| Compound | Symmetry | Case | Method | Remark | Result |
|---|---|---|---|---|---|
| YZn₂Ga₂ | I4/mmm, no. 139 | under an applied pressure of 4.5 GPa | LDA | without LO-TO splitting | top optical phonon 311 cm⁻¹ |
| CdZn₆O₇ | R3m, no. 160 | - | MACE-MPA-0 (machine-learned potential) | - | elastic constant C44 28.57 GPa; Poisson's ratio (Hill average) 0.364; longitudinal speed of sound in a polycrystal 5.442 km/s; transverse speed of sound in a polycrystal 2.516 km/s; elastic Debye temperature 358.9 K |